Computed values

Task: estimate the r²SCANh result for PbMg8Cd7O16 in P-1.
Answer: volume 11 Å³ per atom